{"compound": "low-density amorphous structure of InGaZnO4 at 4.75 grams per cubic centimetre", "system": "Ga atom (with a share of the trapped electrons; neighbours O at 1.82, 1.88 and 1.90 Å; nearest metal Zn at 2.59 Å; 1.62 Å from the defect) at an O vacancy (charge 0; the missing O was bonded to 2 Ga and 1 Zn; nearest metals Zn at 1.3 Å, Ga at 1.6 Å, Ga at 1.7 Å, Ga at 3.5 Å and In at 3.8 Å)", "method": "r2SCAN", "remark": "not checked against measurements; a learned potential made the glass; with the core hole its sign may differ", "Ga 1s BE shift (initial state only) vs. mean Ga BE of the defect-free film [eV]": 0.18, "initial-state contribution to the Ga 1s binding energy shift, referenced to the same atom with no defect present [eV]": 0.53}
{"compound": "amorphous In-Ga-Zn oxide (In:Ga:Zn = 1:3:2)", "system": "Ga atom (bonded to 4 O; 3.96 Å from the defect) at an O vacancy holding one H (charge -1; as H on metal; the missing O was bonded to 2 In, 1 Ga and 1 Zn; nearest metals Ga at 1.8 Å, In at 1.9 Å, Zn at 2.6 Å, In at 3.0 Å and Ga at 3.6 Å)", "method": "r2SCAN", "remark": "not checked against measurements; a learned potential made the glass; it may ionize in a larger cell; metals trap two of the electrons, and in HSE06 such forms are almost never as stable as charge +1; without the cell's charged background, about 0.2 eV higher per unit of positive charge; with the core hole its sign may differ", "Ga 1s BE shift (initial state only) vs. mean Ga BE of the defect-free film [eV]": 0.42, "initial-state contribution to the Ga 1s binding energy shift, referenced to the same atom with no defect present [eV]": 0.26}